Simulation summary

Compound; Space group; Case; Method; Bulk modulus [GPa]
TaCu4Al3; P4/mmm; -; PBEsol; 151
Hf5Pt4Au; P4/mmm; on the lattice of Ti5Pt4Au; PET-OMat-S (machine-learned potential); 305
tetragonal Ti3Rh4Ni; P4/mmm; -; PET-OMat-S (machine-learned potential); 188
tetragonal GaBSb2; P-4m2; -; MACE-MPA-0 (machine-learned potential); 64
tetragonal ScPt6Ag; P4/mmm; -; HSE06; 216
tetragonal Sr4In2C; I41/amd; -; MACE-MPA-0 (machine-learned potential); 28
orthorhombic MnFeCoNi; Pmmm; -; PET-OMat-S (machine-learned potential); 114
monoclinic CdSn5Te6; C2/m; -; MACE-MPA-0 (machine-learned potential); 38